First-principles data

## zinc-blende BN (110)/La2Zr2O7 (110)
r2SCAN+rVV10 results
interface separation energy: 1.03 J/m²
minimum atom–atom distance between film and substrate: 1.46 Å
interface dipole (ID): 1.90 eV